diamond (C), complex of N at a substitutional site and Al at a substitutional site, charge +1, spin 1/2, about Cs symmetry, nucleus: C with 4 C at 1.52 to 1.55 Å, 2.36 Å from the atom with the most spin, mean of 2 alike, the higher in isotropic coupling's size of 2 such
functional: r2SCAN on HSE06 geometries
remark: probably depends on the cell's size; in a test radical the isotropic part was over 25% off the all-electron value
A_iso(¹³C): 7.98 MHz
b(¹³C) (where A∥ = a + 2b): 3.11 MHz

4H-SiC [P6₃mc, hexagonal], complex of a C interstitial and Mg at the Si position, 4H polytype, charge +1, spin 1/2, on the quasi-cubic site of Si, about Cs symmetry, nucleus: C with 4 Si at 1.87 to 1.90 Å, 4.27 Å from the atom with the most spin, mean of 2 alike
functional: r2SCAN on HSE06 geometries
remark: in a test radical the isotropic part was over 25% off the all-electron value
A_iso(¹³C): 12.0 MHz
b(¹³C) (where A∥ = a + 2b): 1.76 MHz